r2SCAN run on CuPd5Ca6 in Immm, no. 71 finished: absorption of a small sphere in water (400 to 700 nm) = 38 μm²/μm³, absorption of a small sphere in water (700 to 1350 nm) = 3.1 μm²/μm³
r2SCAN run on TaMoSi in P-62m finished: absorption of a small sphere in water (400 to 700 nm) = 8.0 μm²/μm³, absorption of a small sphere in water (700 to 1350 nm) = 3.0 μm²/μm³
r2SCAN run on AuPdCa2 in P4/mmm, no. 123 finished: absorption of a small sphere in water (400 to 700 nm) = 39 μm²/μm³, absorption of a small sphere in water (700 to 1350 nm) = 3.9 μm²/μm³
r2SCAN run on AlGaTi4 in P4/mmm, no. 123 finished: absorption of a small sphere in water (400 to 700 nm) = 14 μm²/μm³, absorption of a small sphere in water (700 to 1350 nm) = 3.9 μm²/μm³
r2SCAN run on Sn3Ga4MgBa2 in P-4m2, no. 115 finished: absorption of a small sphere in water (400 to 700 nm) = 13 μm²/μm³, absorption of a small sphere in water (700 to 1350 nm) = 4.4 μm²/μm³
r2SCAN run on SnSbF6 in Fm-3m, no. 225 finished: absorption of a small sphere in water (400 to 700 nm) = 4.9 μm²/μm³, absorption of a small sphere in water (700 to 1350 nm) = 33 μm²/μm³
r2SCAN+rVV10 run on InZr4S8 in R-3m finished: absorption of a small sphere in water (400 to 700 nm) = 9.8 μm²/μm³, absorption of a small sphere in water (700 to 1350 nm) = 5.0 μm²/μm³
r2SCAN run on In9Ni2 in P2/m, no. 10 finished: absorption of a small sphere in water (400 to 700 nm) = 9.5 μm²/μm³, absorption of a small sphere in water (700 to 1350 nm) = 2.4 μm²/μm³